First-principles data

Within r²SCAN+rVV10, C₈H₇NO₃S (P2₁/m) is found to have an elastic constant (C11) of 13.4 GPa, an elastic constant (C12) of 7.8 GPa, an elastic constant (C13) of 7.9 GPa, an elastic constant (C22) of 19.9 GPa, an elastic constant (C23) of 5.9 GPa and an elastic constant (C33) of 25.8 GPa.
Ti5MoMn6 (Immm) was studied in r²SCAN, where its bulk modulus equals 139 GPa.
Within r²SCAN, Pd₄Sb (I4/m) is found to have a mean interband ε2 from 800 to 2500 nm of 31.
NbV2C2 (R-3m) was studied in r²SCAN, where its field gradient Vzz (Nb) equals -1.22 ×10²¹ V/m², its field gradient's asymmetry (Nb) equals 0.00, its quadrupole coupling size (Nb) equals 9.48 MHz, its highest NQR line (Nb) equals 1.58 MHz, its field gradient Vzz (V) equals -1.07 ×10²¹ V/m² and its field gradient's asymmetry (V) equals 0.00.
Zr2BrCl3 (P-6m2) was studied in r²SCAN+rVV10, where its gap slope with pressure equals -19.1 meV/GPa, its theoretical gap slope with log volume equals 0.61 eV, its theoretical least direct gap slope with log volume equals -0.17 eV and its hydrostatic bulk modulus equals 31.8 GPa.
Within r²SCAN+rVV10 shifted to the HSE06 gap, NbP₂Se₈ (P-4n2) is found to have a theoretical onset above band gap of 0.11 eV, an onset of direct absorption at 10 per μm of 2.71 eV, a direct absorption at 589 nm of 4.9 per μm and an efficiency of an ideal solar cell 0.5 μm thick by direct absorption of 24.3 %.
Within r²SCAN, Pt₂TlSn (Pmmn) is found to have a formation energy of -0.42 eV/atom.
Within r²SCAN, Cr₂Ni₃Pt₃ (Pmmm) is found to have a states at Fermi level with spin-orbit coupling of 1.15 per eV per atom and a cohesive energy with spin-orbit coupling of 4.71 eV/atom.